Calculations on a monoclinic Bi₂MgTe₄(2 0 3̄) slab (C2/m, #12) with r2SCAN+rVV10 yield a surface energy γ of 0.4 J/m². With r2SCAN, we obtain for the (102) surface of Sc3Ti3N5 (P21/c) a surface energy γ of 1.5 J/m².